Calculations on CdAl4Sb4Se in R3m (+2.4% uniaxial strain along [11-20]) with PBEsol yield a hole mass (harmonic mean over directions) of 0.181 m_e, an energy relative to the unstrained cell of 3.498 meV/atom and a uniaxial stress, positive in tension of 1.616 GPa.